Crystal, Symmetry, Case, Method, Mean isomer shift against Ir metal [mm/s]
Sc-Ir-Al compound ScIr₅Al₄, P4/mmm, Mössbauer hyperfine parameters of 193Ir, r²SCAN, -0.10